YSc2InN4 (space group P4/mmm) was studied in PBE, where its cell volume per atom equals 12.8 Å^3/atom.
In3Ga4AlAs8 (space group Pm) (+2% biaxial strain in the (001) plane) was studied in PBE, where its cell volume per atom equals 26.6 Å^3/atom.